non-crystalline SiO2 with 4.1 surface OH per nm², reaction O-H* + O-AlMeCl* → (O)2AlCl* + CH4 (later ligand exchange; following O-H* + AlMe2Cl → O-AlMeCl* + CH4; the grafted Al is bonded to one O and one OH of the surface), surface supercell of 1.45 nm²
functional: r2SCAN+rVV10
remark: one patch of a glass that a learned potential made
q_Bader of the reacting O atom at the TS: -1.55 e
q_Bader of the reacting H atom at the TS: 0.49 e
q_Bader of the reacting Al atom at the TS: 2.52 e
q_Bader of the reacting C atom at the TS: -0.73 e

amorphous HfO2 with 6.7 OH per nm², reaction O-[C6H11]* + Hf(NMe2)4 → O-Hf(NMe2)3* + [C6H11]NMe2 (Hf(NMe2)4 = tetrakis(dimethylamido)hafnium) at a full inhibitor layer of 3-hexyne (bound by hexyne + H* → C6H11*; 2.5 per nm²), 1.19 nm² cell
functional: r2SCAN+rVV10
remark: an unconfirmed saddle; one patch of a glass that a learned potential made
Bader partial charge on the reacting O atom in the transition-state structure: -1.19 e
Bader partial charge on the reacting C atom in the transition-state structure: 0.36 e
Bader partial charge on the reacting Hf atom in the transition-state structure: 2.49 e
Bader partial charge on the reacting N atom in the transition-state structure: -1.08 e

non-crystalline Al2O3 with 7.2 surface OH groups per square nanometer, reaction O-H* + MoCl5 → O-MoCl4* + HCl at a full inhibitor layer of acetic acid (bound by AcOH + OH* → C2H3O2* + H2O; 5.4 per nm²), supercell area of 1.11 nm²
functional: r2SCAN+rVV10
remark: a surface atom is drawn up, over an unknown barrier; an unconfirmed saddle; one patch of a glass that a learned potential made; other bonds change too; the reference layer relaxed to a lower form; the slab has a lower form
Bader partial charge on the reacting O atom in the transition-state structure: -1.16 e
Bader partial charge on the reacting H atom in the transition-state structure: 0.50 e
Bader partial charge on the reacting Mo atom in the transition-state structure: 2.20 e
Bader partial charge on the reacting Cl atom in the transition-state structure: -0.52 e

clean W(110) surface, reaction [C4H9O3P]H* + HfCp2Me2 → [C4H9O3P]Hf(C5H5)2Me* + CH4 (HfCp2Me2 = bis(cyclopentadienyl)dimethylhafnium) at a full inhibitor layer of butylphosphonic acid (bound by BuPO3H2 → PC4H10O3* + ½ H2; 5.4 per nm²), less one molecule per cell,, supercell area of 1.48 nm²
functional: r2SCAN+rVV10
remark: the reference layer relaxed to a lower form
Bader partial charge on the reacting O atom in the transition-state structure: -1.55 e
Bader partial charge on the reacting H atom in the transition-state structure: -0.04 e
Bader partial charge on the reacting Hf atom in the transition-state structure: 2.03 e
Bader partial charge on the reacting C atom in the transition-state structure: 0.00 e

clean Ru(0001) surface, reaction RuO4 → RuO3* + O* at a full inhibitor layer of butyl(dimethylamino)dimethylsilane (bound by SiMe2(nBu)(NMe2) → SiC8H20N* + ½ H2; 1.9 per nm²), supercell area of 1.57 nm²
functional: r2SCAN+rVV10
remark: an unconfirmed saddle; the inhibitors move aside, over an unknown barrier
Bader partial charge on the reacting O atom in the transition-state structure: -0.98 e

non-crystalline TiO2 with 4.1 surface OH groups per square nanometer, reaction Ru(chd)(CO)3 → Ru(chd)(CO)2* + CO (Ru(chd)(CO)3 = tricarbonyl(1,3-cyclohexadiene)ruthenium), supercell area of 1.46 nm²
functional: r2SCAN+rVV10
remark: one patch of a glass that a learned potential made
Bader partial charge on the reacting O atom in the transition-state structure: -1.19 e
Bader partial charge on the reacting Ru atom in the transition-state structure: 0.84 e
Bader partial charge on the reacting C atom in the transition-state structure: 1.13 e